| Compound | Symmetry | System | Functional | Remark | Result |
|---|---|---|---|---|---|
| Ga6Se5S | #156 | neutral Ga-site vacancy (site 6 of 6), 36-atom cell | r²SCAN+rVV10 | - | computed largest energy gap near the Fermi level 0.458 eV; computed electronic gap between occupied and empty levels 0.000 eV |
| HgGaTeI | #156 | two-dimensional structure, 3 layers | PET-OMat-S+D3(BJ) (machine-learned potential) | - | energy of cleavage 0.3 J m-2 |
| Pt5Ni7 | C2/m | - | GGA-PBEsol | - | electronic density of states near the Fermi level (within about 0.4 eV) 1.482 states/eV per atom; spin polarisation in the vicinity of the Fermi level -46.07 %; arithmetic mean of the Voigt and Reuss shear moduli 96.00 GPa; Young's modulus (Voigt–Reuss–Hill average) 255.0 GPa; maximum atom-resolved spin moment 0.791 μB; ν_H 0.328 |
| MnFe5Co2 | #35 | - | MACE-MPA-0 (machine-learned potential) | - | arithmetic mean of the Voigt and Reuss shear moduli 68.21 GPa; Young's modulus (Voigt–Reuss–Hill average) 180.3 GPa; ν_H 0.322; polycrystalline longitudinal sound velocity 5.650 km s⁻¹; aggregate shear-wave velocity V_S 2.898 km s⁻¹; Θ_D (elastic) 427.5 K |
| Fe9Al8In4 | #1 | - | r²SCAN | - | magnetization M 0.9 μ_B/atom |
| Si7C4Ge3 | P1 | B substituting for C (site 1 of 4), 1 in 8 | LDA | doubtful: it includes the strain energy of another functional's geometry | substitution energy -0.5 eV |
| LiCrP2O7 | P21 | - | r²SCAN | - | maximum atom-resolved spin moment 2.561 μB |
| Ba4Ga | I4/m | - | r²SCAN | - | electronic density of states near the Fermi level (within about 0.4 eV) 0.962 states/eV per atom |
| MgRuAs | #129 | Co incorporated on the Ru sublattice, 1 in 8 | TM | doubtful: it includes the strain energy of another functional's geometry | substitution energy 0.2 eV |
| D022 NbPd3 | #139 | Cd incorporated on the Pd sublattice (site 1 of 2), 1 in 27 | r²SCAN+SOC | - | substitution energy 0.8 eV |
| UCu2Si2(100) surface | #139 | 3.9 Å film | PBEsol+SOC | doubtful: differences from other cells or methods may come from unequal k-meshes, smearings or other settings | surface energy per unit area 2.0 J m-2 |
| VWPd4 | P4/mmm | (101) surface, 10.6 Å film | r²SCAN+rVV10 | - | electronic density of states near the Fermi level (within about 0.2 eV) 0.768 states/eV per atom |
| Ba3Si2As4 | #15 | P incorporated on the As sublattice (next to 2 Si), 1 in 16 | HISS | - | computed largest energy gap near the Fermi level 1.526 eV; computed electronic gap between occupied and empty levels 1.526 eV |
| ScWN3 | P21/m | - | GGA-PBEsol | - | CBM effective mass 0.68 m0 |
| In2AlN2As | P3m1 | S substituting for As, 1 in 4 | r²SCAN | - | electronic density of states near the Fermi level (within about 0.4 eV) 0.065 states/eV per atom |
| Mg2TiGa | #123 | Ta incorporated on the Ti sublattice, 1 in 8 | r²SCAN | - | electronic density of states near the Fermi level (within about 0.4 eV) 0.502 states/eV per atom |